Calculated properties

Compound & Space group & Case & Method & Remark & Result \\
\hline
gas-phase reaction Ti(OMe)4(CO) → Ti(OMe)4 + CO & - & - & ωB97M-V//PBE0-D3(BJ) & not checked against measurements; a ligand is only loosely held & bond dissociation enthalpy at 298 K 6.6 kJ/mol; Gibbs energy of reaction at 298 K and 1 bar -24 kJ/mol; Gibbs energy of reaction at 500 K and 1 bar -48 kJ/mol; Gibbs energy of reaction at 700 K and 1 bar -72 kJ/mol \\
Mg single atom + V_S(top) in free-standing 1T-HfS2 monolayer & - & adatom arriving from the upper side, at its relaxed position, 47-atom periodic layer & r²SCAN+rVV10 & the spin state depends on the k-mesh & highest filled level relative to the vacuum (on the atom's side) -4.68 eV; lowest empty level relative to the vacuum (on the atom's side) -4.59 eV \\
Hf0.5Zr0.5O2 (polar orthorhombic, No. 29) doped with La and Ta on 6.25% and 6.25% of the cation sites respectively & - & σ = 0, Hf14Zr14La2Ta2O64 SQS (one configuration), monodomain, direction 1 = longest axis, direction 3 = +P defined from the fluorite structure & r2SCAN & not checked against measurements & elastic constant C44 85 GPa; elastic constant C55 78 GPa; elastic constant C66 116 GPa \\
methylated amorphous SiO2 with 2.8 Si-CH3/nm² and 1.4 OH/nm² (model of SiOCH) & - & reaction O-H* + Ru(EtCp)2 → O-Ru(EtCp)* + EtCpH (Ru(EtCp)2 = bis(ethylcyclopentadienyl)ruthenium) at a full inhibitor layer of butyltrihydroxysilane (bound by Si(nBu)(OH)3 → SiC4H11O3* + H*; 2.8 per nm²), 1.45 nm² slab cell, gas phase at 10 Pa & transition-state theory on HSE06-D3(BJ)//r²SCAN+rVV10 & not checked against measurements; a higher saddle may lie on the way; a lower path may exist; one patch of a glass that a learned potential made; the slab may have a lower form; with estimated vibrations & log10 of the rate constant of the reaction from the adsorbed state in s⁻¹ (250 °C) -27.5 \\
bare Mo(110) & - & MoOCl4 adsorbed on a full inhibitor layer of butanal (bound by butanal → C4H7O* + ½ H2; 5.9 per nm²), 1.54 nm² cell, gas at 10 Pa & transition-state theory on r²SCAN+rVV10 & not checked against measurements; each molecule is taken to wait as the bound ion; the adsorbed precursor is ionized, so this holds only at about one per cell; with estimated vibrations & log10 of the equilibrium fractional coverage by the intact molecule, ignoring reactions (400 °C) 0.0 \\
gas-phase reaction Al(CH3CH(CH2)CH3)3 → Al(CH3CH(CH2)CH3)2(CH3) + CH3CHCH2 & - & - & transition-state theory on CCSD(T)//PBE0-D3(BJ) with Lindemann falloff & the same calculation in ωB97M-V missed its lab check on main-group rates & log10 of the rate constant in s⁻¹ (300 °C, in 100 Pa of N2) -0.9 \\
dissociative electron ionisation of isolated C2H3 (products: CH2, CH⁺, 2 e⁻) & - & parent molecule: vinyl radical & PBE0-D3(BJ)//ωB97X-D3(BJ) & not checked against measurements & thermochemical threshold energy at 0 K 18.16 eV \\
reaction Mo(N(CH3)2)3(NH2)* → Mo(N(CH3)2)3(NH)* + H* on Mo/N-terminated β-Mo2N(001) & - & - & RPBE//rev-vdW-DF2 & - & activation barrier from the adsorbed reactant 0.94 eV \\
Pca2_1 HfO2 (111) slab in vacuum (5 cation layers) & - & P ∥ c, F⁻(ads) on the P+ face and H⁺(ads) on the P− face, 1 of each per 45 Å² cell & r²SCAN+rVV10 & not checked against measurements & spacing between cation layers 1 and 2 (counted from the polarization's positive face) 2.943 Å; spacing between cation layers 2 and 3 (counted from the polarization's positive face) 2.936 Å; spacing between cation layers 3 and 4 (counted from the polarization's positive face) 2.943 Å; spacing between cation layers 4 and 5 (counted from the polarization's positive face) 2.927 Å \\
originally adsorbate-free Ge(100) with buckled dimer rows in p(2×2) order, with 3.1 HCl nm⁻² added by adsorption & - & reaction HCl(g) → HCl(surface, split or whole), surface unit cell of 1.28 nm² & HSE06//r²SCAN+rVV10 & r2SCAN+rVV10 missed its lab check on metals & mean reaction energy (from zero up to this coverage) -1.79 eV; mean reaction energy (from 1.6 per nm² up to this coverage) -1.82 eV \\
Cu & Fm-3m, No. 225 & atomic sulfur adsorbed on the (111) surface, unreconstructed stepped (332) slab, type-B close-packed step edge with a triangular microfacet, terraces 11.7 Å across, 7.6 Å of step per S atom & PBEsol & not checked against measurements & binding energy to the step (from its best terrace site to its best step site, positive if it gathers at steps) 0.31 eV; change in the step energy per length (on moving the S from the terrace to the step) -41 meV/Å; log10 of the ratio of its best step site's occupancy to its best terrace site's (dilute Boltzmann estimate at 25 °C) 5.3; log10 of the ratio of its best step site's occupancy to its best terrace site's (dilute Boltzmann estimate at 200 °C) 3.3; log10 of the ratio of its best step site's occupancy to its best terrace site's (dilute Boltzmann estimate at 400 °C) 2.3 \\
In2PdSr & Cmcm, No. 63 & after r2SCAN structural relaxation, unit cell with a < c < b & HSE06 + Boltzmann transport with a constant relaxation time & the same calculation in r2SCAN missed its lab check on Hall coefficients for a constant mean free path & ordinary weak-field Hall coefficient at 295 K (negative if electron-like) (field along a) -0.938 ×10⁻¹⁰ m³/C; ordinary weak-field Hall coefficient at 295 K (negative if electron-like) (field along b) 6.05 ×10⁻¹⁰ m³/C; ordinary weak-field Hall coefficient at 295 K (negative if electron-like) (field along c) 2.60 ×10⁻¹⁰ m³/C; ordinary weak-field Hall coefficient at 295 K (negative if electron-like) (averaged over directions) 2.57 ×10⁻¹⁰ m³/C \\
nitrogen incorporated in place of oxygen in a low-density amorphous InGaZnO4 network (mass density 5.53 g/cm³) & - & O site with Ga–O = 1.87 Å and In–O = 2.11, 2.24, 2.42 Å before defect formation & HISS & a learned potential made the glass; not checked against measurements, and a related check on crystals missed; a single hole may be bound too weakly; one site in one model; includes a lasting rearrangement of the glass & transition level below conduction band (+1/0) 0.80 eV; transition level above valence band (+1/0) 2.50 eV \\
CoSi & P213, No. 198 & v_Si & RPBE & the same calculation in r2SCAN missed its lab check on diffusion in compounds & effective formation energy (stoichiometric crystal at 300 °C) 1.54 eV \\
rutile (TiO2) & - & H_i-H_i associate, charge +1, spin 1/2, about C1 symmetry, nucleus: O with 3 Ti at 1.85 to 2.04 Å, 2.04 Å from the atom with the most spin & PBEsol on HSE06 geometries & this charge is never the stable one; the sign means little, as η is near 1 & quadrupole coupling eQVzz/h of ¹⁷O -1.25 MHz \\
a-Ga-Zn-O (cation ratio Ga:Zn = 1:2) & - & Ga atom (bonded to 4 O; to 5 O without the defect; 2.36 Å from the defect) at an O vacancy (charge +2; the missing O was bonded to 2 Ga and 2 Zn; nearest metals Zn at 1.6 Å, Zn at 2.1 Å, Ga at 2.4 Å, Ga at 2.9 Å and Zn at 3.1 Å) & HSE06 on r²SCAN geometries & such values missed their lab check; a learned potential made the glass; includes a lasting rearrangement of the glass & quadrupole coupling C_Q of ⁷¹Ga 13.1 MHz \\
vacancy-compensated Cd-doped Hf0.5Zr0.5O2 (monoclinic, P21/c) with 3.12% Cd on cation sites and 1.56% vacancies on O sites & - & σ = 0, single SQS configuration, Zr16Hf15CdO63 & PBEsol & - & mean static permittivity (at fixed strain) 19.3; lowest principal static permittivity (at fixed strain) 16.0; middle principal static permittivity (at fixed strain) 20.2; highest principal static permittivity (at fixed strain) 21.7 \\
gaseous cyclopentanone & - & - & binary-encounter-Bethe (BEB) theory on Hartree-Fock orbitals with an ωB97M-V threshold & not checked against measurements & electron-impact ionization rate coefficient (Maxwellian electrons, kT = 2 eV) 1.9e-16 m³/s; electron-impact ionization rate coefficient (Maxwellian electrons, kT = 3 eV) 1.7e-15 m³/s; electron-impact ionization rate coefficient (Maxwellian electrons, kT = 5 eV) 1.3e-14 m³/s; electron-impact ionization rate coefficient (Maxwellian electrons, kT = 10 eV) 7.4e-14 m³/s \\
gas-phase dissociative ionization e⁻ + MeOCH2CH2OMe → CH3OCHCH2OCH3⁺ + H + 2 e⁻ & - & parent molecule: 1,2-dimethoxyethane & PBE0-D3(BJ)//ωB97X-D3(BJ) & - & thermochemical threshold energy at 0 K 10.22 eV \\
K2Cu5Te5 & Cmcm & r2SCAN structure, axes a < b < c & PBEsol + Boltzmann transport with a constant mean free path & the same calculation in r2SCAN missed its lab check; without dispersion, so weakly bound layers or chains may lie too far apart; may not be converged; so anisotropic that a polycrystal's value can lie far from the mean; numerically unsure, as it hardly conducts in one direction & apparent carrier density from the size of the mean Hall coefficient at 295 K 0.0644 ×10²² cm⁻³ \\
Ir & Fm-3m, No. 225 & (11 -1 1) free surface, stepped surface with (100) terraces, unreconstructed & PBEsol & not checked against measurements & surface energy 3.37 J/m2 \\
Nb on Mo's site in free-standing monolayer 2H-MoSe2 & - & - & HSE06 & such sites, shapes and spins missed their lab check & net spin moment (charge +1) 0.0 μB; distance from the Nb atom to its nearest neighbour, Se (charge +1) 2.54 Å; net spin moment (charge 0) 1 μB; distance from the Nb atom to its nearest neighbour, Se (charge 0) 2.54 Å; Bader charge of the Nb atom (charge 0) 1.53 e; net spin moment (charge -1) 0.0 μB \\
Lu2AlSi2 & Immm & r2SCAN structure, axes a < b < c & r²SCAN + Boltzmann transport with a constant mean free path & this method missed its lab check; so anisotropic that a polycrystal's value can lie far from the mean & ordinary weak-field Hall coefficient at 295 K (negative if electron-like) (field along a) 4.64 ×10⁻¹⁰ m³/C; ordinary weak-field Hall coefficient at 295 K (negative if electron-like) (field along b) 5.34 ×10⁻¹⁰ m³/C; ordinary weak-field Hall coefficient at 295 K (negative if electron-like) (field along c) 2.81 ×10⁻¹⁰ m³/C; ordinary weak-field Hall coefficient at 295 K (negative if electron-like) (averaged over directions) 4.27 ×10⁻¹⁰ m³/C \\
interstitial molecular O2 in amorphous In-Ga-Zn-O with In:Ga:Zn of 2:1:1 & - & void-adjacent site average & HSE06 (relaxed in HSE06) & a learned potential made the glass; not checked against measurements, and a related check on crystals missed & transition level below conduction band (0/-2) 0.55 eV; transition level below conduction band (0/-1) 0.62 eV; transition level below conduction band (-1/-2) 0.49 eV \\
otherwise H-passivated 4H-SiC(000-1) surface with bilayer-high steps & - & reaction H2(g) + Cl* → H* + HCl(g) (exchange with a surface group; the two bonds swap partners) at a surface Si atom at a step's edge, neighbouring Si atom carrying H, lateral cell area 2.62 nm² & HSE06-D3(BJ)//r²SCAN+rVV10 & not checked against measurements & adsorption energy before reaction (negative if bound) -0.06 eV; reaction energy (from the separated reactants to the separated products) 0.99 eV; reaction energy (from the separated reactants to the adsorbed products, before desorption) 0.67 eV; desorption energy of the gaseous product 0.33 eV \\
adsorbate-free Ru(0001) & - & C atom (in C8H20N2Si; bonded to 3 H and C; C-C 1.52 Å; one of 3 alike) of reacted SiH2(NHtBu)2 (split into C8H21N2Si (on Ru) and H (on Ru)), adsorbate coverage of 0.63 per nm² & RPBE ΔSCF on r²SCAN+rVV10 geometries & not checked against measurements; other products may be lower & core-level C 1s binding-energy shift (relative to C bonded to 3 H and C in gaseous SiH2(NHtBu)2, after adding the adsorbate-free surface's work function) -0.79 eV \\
Ti vacancy on the Si-terminated (111) surface of C54 TiSi2 & - & ideal cut, with a the shortest axis and c the longest & r2SCAN & not checked against measurements; a lower path may exist; uses lower magnetic states in which it wasn't relaxed; another, rearranged cut of this plane is lower & Vineyard attempt frequency (across [-110]) 29 THz; magnitude of the saddle's imaginary frequency (across [-110]) 2.8 THz \\
Ta-substituted beta-Ga2O3 (C2/m, Ga-site fraction 2.5%, dopant concentration 9.5×10²⁰ cm⁻³) & - & periodic supercell, dopant charge state q = 0, site next to 6 O, undoped r2SCAN cell parameters, SOC not included & LAK on r²SCAN geometries & not checked against measurements & mean energy of the minority-spin Ta d level in the conduction band (above the valence band edge) 5.47 eV; bottom of the minority-spin Ta d level in the conduction band (above the valence band edge) 5.22 eV; top of the minority-spin Ta d level in the conduction band (above the valence band edge) 5.79 eV; filling of the minority-spin Ta d level in the conduction band 0.0 %; share on Ta of the minority-spin Ta d level in the conduction band 64 % \\
the reactant complex of the gas-phase abstraction HfF4 + CH3 → HfF3 + CH3F & - & doublet & ωB97X-D3(BJ) & - & Hf-F distance (bond that the reaction breaks) 1.91 Å; Hf-F Mayer bond order (bond that the reaction breaks) 0.96; C-F distance (bond that the reaction forms) 3.02 Å; C-F Mayer bond order (bond that the reaction forms) 0.00 \\
the gas-phase dissociative electron attachment e⁻ + MeOCH2CH2OMe → CH3OCH2CH2O + CH3⁻ & - & parent molecule: 1,2-dimethoxyethane & B2GP-PLYP-D3(BJ)//ωB97X-D3(BJ) & not checked against measurements & thermochemical threshold energy at 0 K 3.47 eV \\
4H-SiC (P63mc) with Sn on 2.78% of the C sites (1.3×10²¹ cm⁻³) & - & periodic array of neutral dopants, site beside 4 Si (hexagonal), at the undoped r2SCAN lattice, site symmetry 3m, no spin-orbit coupling & r2SCAN & not checked against measurements; another form is close in energy, and other methods may prefer it; the valence band edge is ill-defined & shift on doping of the lowest level into which the valence band edge splits -0.215 eV; spectral weight of the lowest level into which the valence band edge splits 76 %; shift on doping of the second-lowest level into which the valence band edge splits 1.353 eV; spectral weight of the second-lowest level into which the valence band edge splits 18 % \\
MoCl5* → MoCl4* + Cl* on the Si-terminated Mo3Si(110) surface & - & - & RPBE//rev-vdW-DF2 & this method puts whole depositions too far uphill & reaction energy (each species adsorbed separately) -0.31 eV \\